When a neutral $\mathrm{V_{Hf}}$ center in HfSnS$_{4}$ (P-3m1) (24-atom cell) is calculated with rev-vdW-DF2, the mean outward relaxation of the nearest neighbours around the defect is -0.011 Å and the greatest distance moved by any host atom is 0.063 Å.

When a neutral $\mathrm{V_{Cd}}$ center (next to 4 S) in ordered CdS$_{0.5}$Se$_{0.5}$ (P3m1) (32-atom cell) is calculated with r2SCAN, the mean outward relaxation of the nearest neighbours around the defect is -0.011 Å and the greatest distance moved by any host atom is 0.100 Å.

When a neutral $\mathrm{V_{Ti}}$ center in TiTaSi$_{4}$ (Amm2) (30-atom cell) is calculated with r2SCAN, the mean outward relaxation of the nearest neighbours around the defect is -0.103 Å and the greatest distance moved by any host atom is 0.172 Å.

When a neutral $\mathrm{V_{Si}}$ center in C40 CrSi$_{2}$ (27-atom cell) is calculated with PBEsol, the mean outward relaxation of the nearest neighbours around the defect is -0.048 Å and the greatest distance moved by any host atom is 0.206 Å.

When a neutral $\mathrm{V_{Ta}}$ center (site 1 of 2) in ordered Ta$_{0.75}$Nb$_{0.25}$C (Cmmm) (32-atom cell) is calculated with PBE, the mean outward relaxation of the nearest neighbours around the defect is 0.034 Å and the greatest distance moved by any host atom is 0.086 Å.

We ran PBEsol on a neutral N vacancy (site 2 of 6) in GaAlN2 (Cm) (24-atom cell) and found that its mean outward relaxation of the nearest neighbours around the defect is -0.076 Å and its greatest distance moved by any host atom is 0.089 Å.

When a neutral $\mathrm{Mg_{Al}}$ center (site 2 of 2) in MgAl$_{3}$B$_{8}$ (Pmmm) (48-atom cell) is calculated with PBEsol, the mean outward relaxation of the nearest neighbours around the defect is 0.026 Å and the greatest distance moved by any host atom is 0.029 Å.

We ran PBEsol on a neutral $\mathrm{V_{O}}$ center (site 2 of 2) in MgC$_{4}$H$_{4}$O$_{4}$ (C2) (26-atom cell) and found that its mean outward relaxation of the nearest neighbours around the defect is -0.444 Å and its greatest distance moved by any host atom is 0.859 Å.

When a neutral $\mathrm{V_{Sb}}$ center in In$_{4}$PAs$_{2}$Sb (Pmm2) (32-atom cell) is calculated with PBEsol, the mean outward relaxation of the nearest neighbours around the defect is -0.281 Å and the greatest distance moved by any host atom is 0.676 Å.

We ran PBEsol on a neutral $\mathrm{V_{Ba}}$ center in PbFCl-type BaFBr (24-atom cell) and found that its mean outward relaxation of the nearest neighbours around the defect is 0.255 Å and its greatest distance moved by any host atom is 0.256 Å.

We ran PBEsol on a neutral $\mathrm{V_{O}}$ center in O3-NaCoO$_{2}$ (28-atom cell) and found that its mean outward relaxation of the nearest neighbours around the defect is -0.047 Å and its greatest distance moved by any host atom is 0.059 Å.

When neutral bismuth on the aluminum site in orthorhombic InAlAsBi (#25) (32-atom simulation cell) is calculated with PBEsol, the mean outward relaxation of the nearest neighbours around the defect is 0.296 Å and the greatest distance moved by any host atom is 0.439 Å.